| compound | space group | theory | result |
|---|---|---|---|
| YTaCo<sub>2</sub> | P4/mmm | r2SCAN meta-GGA | CIE L* 77; color coordinate a* 0.00; CIELAB b* (+ yellow, − blue) 2; CIELAB chroma C* 2 |
| RbMnScF<sub>6</sub> | P312 | r2SCAN+U | mean atomic volume 18 Å^3/atom |
| cubic double perovskite strontium magnesium tungstate | - | r2SCAN shifted to the HSE06 gap | n(0) 2.04; optical permittivity ε<sub>opt</sub> 4.17; n at 589 nm 2.10; Abbe number 26; optical absorption edge at 1 μm⁻¹ (direct transitions only) 4.57 eV; calculated optical absorption onset relative to E<sub>g</sub> 0.24 eV |
| BaNdAgTe<sub>2</sub>Se | Cmcm | r2SCAN+rVV10 | m<sub>e</sub>*[100] 0.33 m_0; m<sub>e</sub>* along b 0.68 m_0; c-axis electron effective mass 0.85 m_0 |